Simulation summary

## GeIn<sub>2</sub>O in I-42d
SOGGA results
density of states within about 0.2 eV of the Fermi energy: 0.103 states/eV per atom

## K<sub>3</sub>P (potassium phosphide) in P6<sub>3</sub>/mmc, biaxially strained by +1.2% in the (0001) plane
HSE results
calculated smallest direct gap: 0.840 eV

## GeMn<sub>3</sub>Nb<sub>2</sub> in R-3m
r²SCAN results
remark: without LO-TO splitting
top zone-centre optical mode: 393 cm^-1

## KSbSr in F-43m
r²SCAN results
E<sub>form</sub>: -0.9 eV/atom

## KGeO6I in P312, +1.2% uniaxial strain along [1-100]
GGA-PBEsol results
strain energy: 0.949 meV atom⁻¹
stress along the uniaxial loading direction (positive for tension): 1.718 GPa

## TiSi2-type titanium digermanide, biaxially strained by -1% in the (100) plane
DFT-LDA results
frequency of the lowest Γ-point optical mode (negative values denote imaginary frequencies): 91.51 cm^-1

## H<sub>6</sub>IrLiPb in F-43m
HSE results
frequency of the lowest Γ-point optical mode (negative values denote imaginary frequencies): 10.71 cm^-1

## C<sub>2</sub>N<sub>2</sub>TaW<sub>3</sub> in P3m1
rev-vdW-DF2 results
calculated band gap: 0.0 eV

## Ge<sub>2</sub>NiPtSi<sub>2</sub> in R-3m, +2.4% uniaxial strain parallel to [0001]
HSE results
density of states within about 0.2 eV of the Fermi energy: 0.274 states/eV per atom
strain energy: 2.763 meV atom⁻¹
stress along the uniaxial loading direction (positive for tension): 1.842 GPa

## SrTiV2O8 in P-3m1
HSE results
calculated band gap: 3.8 eV

## RuIr2 in I4/mmm
r²SCAN results
electrical resistivity at 300 K: 7 micro-ohm cm

## L12 Cu3Ag in Pm-3m
r²SCAN results
remark: doubtful
⟨v<sub>F</sub>⟩: 8.981 10⁵ m/s